Th8Al12La6CaNaSi12O20 (R-3m)
functional: DFT-r2SCAN
V/N: 18.4 Å³ per atom

Ga3Cu2Dy (P6/mmm)
functional: DFT-r2SCAN
phonon-limited resistivity at 300 K along the most conductive direction (r2SCAN): 16.29 μΩ-cm
resistivity ratio of the least conductive to the most conductive direction at the r2SCAN level: 1.09
ρph(77 K) from Ziman's resistivity formula: 3.40 μΩ-cm
temperature coefficient of resistivity (TCR) due to electron-phonon scattering at 300 K, calculated with r2SCAN: 0.348 % per K
electron transport lifetime τtr at 300 K (Drude model, r2SCAN): 10.7 fs
intraband plasma energy at the r2SCAN level: 5.14 eV

Ge3Si (I-42d), (112) surface plane
functional: DFT-r2SCAN
remark: may be polar
E_surf: 1.29 J/m^2

GaInTe2 (R3m), temperature: 300
functional: Boltzmann equation in r²SCAN+rVV10
isotropic average of the lattice thermal conductivity tensor at 300 K (Boltzmann transport, r2SCAN meta-GGA): 7.41 W m-1 K-1
minimum principal component of κph(300 K) from the BTE at the r²SCAN level: 1.26 W m-1 K-1
ratio of largest to smallest principal lattice thermal conductivity at 300 K from the phonon Boltzmann equation at the r²SCAN level: 8.30
average relative linewidth ⟨Γ/ω⟩ at 300 K from the r2SCAN phonon Boltzmann equation: 0.85 %
Wigner coherence term as a fraction of the total lattice thermal conductivity at 300 K (r2SCAN, Boltzmann transport): 0.28 %

PbSnO2 (P4mm)
functional: r²SCAN with the gap of HSE06, with independent particles
extinction coefficient κ of the film at a wavelength of 248 nm: 1.75
n_film(248 nm): 2.56

Sn2Ga2O7 (I4/m)
functional: DFT-r2SCAN
modulus of rigidity (G): 71 GPa
elastic modulus: 186 GPa

AuLiGe2Cl6 (R-3)
functional: DD-r²SCANH with spin-orbit coupling
calculated Eg: 6.24 eV

WYB4 (Pbam), gap: HSE06, wavelength: 285, thickness: 500
functional: r²SCAN with independent particles and HSE06's gap
spread of the absorption onset energy E_onset between polarisations: 0.25 eV
linear absorption coefficient at a wavelength of 285 nm: 89.79 per μm
theoretical maximum solar cell efficiency for a film 500 nm thick: 9.7 %
ion-clamped dielectric constant within the independent-particle approximation (IPA): 28.30

NaBi3S4 (C2/m)
functional: r²SCAN+rVV10
V/N: 24.3 Å³ per atom

KCa3N12 (P6/mmm)
functional: DFT-PBEsol
transport spin polarisation Pt (negative for minority spin): 0.00 %

Rh2InP (Pmmn)
functional: DFT-PBEsol
300 K nanowire resistivity for a square cross section 8 nm on a side: 23.7 μΩ-cm

Bi2CaNa4 (P21/m)
functional: HSE06+D3
calculated direct band gap: 0.66 eV
ρ: 4.76 g/cm³
energy relative to the most stable decomposition products: 32 meV atom⁻¹

Ba3Zn7O10 (Cmc21)
functional: DD-RSH-CAM with spin-orbit coupling
calculated Eg: 4.82 eV

Ga4Mg2Li (I4/mmm)
functional: r²SCAN, from the optical spectrum
conduction-electron plasma energy: 7.94 eV

V2PbO7 (Pa-3)
functional: DFT-r2SCAN
modulus of rigidity (G): 21 GPa
elastic modulus: 56 GPa

RuO2H (Pmn21)
functional: DFT-r2SCAN
ρ: 6.65 g/cm³
energy relative to the most stable decomposition products: 68 meV atom⁻¹
cohesive energy Ec: 4.57 eV per atom
total density of states (TDOS) at EF: 0.27 per eV per atom